We ran r²SCAN+rVV10 on RbAuS2 (P4/mbm) (remark: doubtful) and found that its directionally averaged hole effective mass (harmonic mean) is 0.991 mₑ. We ran HSE06+D3(BJ) on ScSb3Se4TeS (Pm, no. 6) and found that its directionally averaged hole effective mass (harmonic mean) is 0.204 mₑ, its highest Γ-point phonon frequency of the simulation cell is 264.9 cm^-1 and its E_mix (ref. ScSb3Se4Te2 and ScSb3Se4S2, both Pm) is 23.77 meV/atom. When PbSrNa2I6 (R3, no. 146) is calculated with LDA, the directionally averaged hole effective mass (harmonic mean) is 1.679 mₑ. We ran HLE17 on Pb2RbCsI6 (Pmn21, no. 31) (remark: doubtful) and found that its directionally averaged hole effective mass (harmonic mean) is 1.056 mₑ.